We ran r²SCAN+rVV10 on MoOCl4 adsorbed on a full inhibitor layer of butanal (bound by butanal → C4H7O* + ½ H2; 5.9 per nm²) on clean Mo(110) (1.54 nm² cell) (remark: not checked against measurements; the adsorbed precursor is ionized, so this holds only at about one per cell) and found that its adsorption energy for molecular (undissociated) adsorption, negative if favorable is -2.09 eV.
When bis(dimethylamino)dimethylsilane adsorbed on OH-terminated amorphous HfO2 (6.7 OH nm⁻²) (1.19 nm² cell) is calculated with r²SCAN+rVV10 (remark: not checked against measurements; one patch of a glass that a learned potential made), the adsorption energy for molecular (undissociated) adsorption, negative if favorable is -1.23 eV.
We ran optB88-vdW//r²SCAN+rVV10 on HfCl4 adsorbed on a full inhibitor layer of trichloro(propyl)silane (bound by Si(nPr)Cl3 + H* → SiC3H7Cl2* + HCl; 2.6 per nm²), less one molecule per cell, on amorphous Si3N4 with surface densities of 4.3 NH2 and 4.3 NH per nm² (1.16 nm² cell) (remark: not checked against measurements; one patch of a glass that a learned potential made; the slab has a lower form) and found that its adsorption energy for molecular (undissociated) adsorption, negative if favorable is -0.65 eV.
We ran ωB97M-V//r²SCAN+rVV10 on tricarbonyl(cycloheptatriene)molybdenum adsorbed on a full inhibitor layer of (dimethylamino)trimethylsilane (bound by SiMe3(NMe2) + H* → SiC3H9* + C2H7N; 2.7 per nm²), less one molecule per cell, on OH-terminated amorphous Al2O3 (7.2 OH nm⁻²) (1.11 nm² cell) (remark: not checked against measurements; one patch of a glass that a learned potential made; the slab has a lower form) and found that its adsorption energy for molecular (undissociated) adsorption, negative if favorable is -1.10 eV.